[PBEsol] hexagonal NaNbS2 [P-6m2, #187]: conduction-band effective mass = 0.52 m0
[PBEsol] trigonal SrTlO6Br [P312, #149], keeping the SrTlO6I lattice: conduction-band effective mass = 0.43 m0